Crystal, System, Functional, Peak pull-back force F_max(Si) [eV/Å], Silicon height increase Δh at peak force [angstrom], "θ_exit (from the surface normal, as the Si comes clear) [deg]", "E_kin,∥(Si) on clearing the surface [eV]", Substrate kinetic energy as the silicon atom escapes from the surface [eV], Displacement of the most displaced slab atom as the silicon atom clears the surface [angstrom]
pristine Si0.5Ge0.5(100) in the p(2×2) asymmetric-dimer configuration, "recoil ejection of Si from the surface, 6.391 eV Si recoil perpendicular to and away from the surface, site 0.88 Å below the outermost atom, 3 Si–Ge surface bonds, cell area 1.22 nm², 0 K, one run", r²SCAN molecular dynamics, 2.62, 0.71, 37, 0.09, 0.36, 0.58